First-principles data

crystal & symmetry & method & remark & formation energy [eV per atom] \\
\hline
tetragonal Ba$_{3}$Pb$_{2}$O$_{7}$ & I4/mmm & DFT-PBEsol & - & -2.0 \\
rhombohedral In$_{4}$GaP$_{3}$Sb$_{2}$ & R3m & DFT-PBEsol & - & -0.1 \\
Hf2TiN3 & C2/c & rVV10 & doubtful: it includes the strain energy of another functional's geometry & -1.8 \\
NbZr2N3 & P-3m1 & LAK & doubtful: it includes the strain energy of another functional's geometry & -1.6 \\